DFT results

BiLaTe in Pnma, (100) surface, 4.0 Å film by r2SCAN+SOC → vacuum work function 4.09 eV
Ta2Nb in I4/mmm, (100) surface, 6.6 Å film by HISS+SOC → vacuum work function 3.95 eV
B₃W₂ in Imm2, (010) surface, 12.3 Å film by r2SCAN → vacuum work function 5.00 eV
SeZr₃ in I4̄, (100) surface, 11.0 Å film by r2SCAN → vacuum work function 3.20 eV
Si₃TaTi₂ in P2/m, (100) surface, 8.4 Å film by r2SCAN+SOC → vacuum work function 3.59 eV
Al₄ScY₃ in P4/mmm, (110) surface, 12.4 Å film by r2SCAN+D3(BJ)-ATM → vacuum work function 3.52 eV
Ag₄Zn in C2/m, (100) surface, 9.5 Å film by AM05 → vacuum work function 3.75 eV
In₃S₂Se₂ in C2/m, (010) surface, 3.9 Å film by TASK → vacuum work function 5.56 eV
N₃NbZr₃ in Cmcm, (001) surface, 4.6 Å film by r2SCAN+SOC → vacuum work function 2.95 eV
Sc3PdAg2 in P4/mmm, (110) surface, 9.4 Å film by HISS → vacuum work function 3.55 eV
Fe₃Pt₄Ti₂ in C2/m, (001) surface, 7.7 Å film by BEEF-vdW → vacuum work function 4.53 eV
C₆Hf₂Nb₃Ti in C2/m, (100) surface, 14.3 Å film by PBEsol → vacuum work function 3.65 eV